Sr3Te4O11 (P-1, #2) was studied in r2SCAN, where its effective electron mass at 13° to the [111] direction equals 1.3 m_0, its electron effective mass along a direction 4° from [100] equals 1.4 m_0 and its effective electron mass at 2° to the [01−1] direction equals 10 m_0.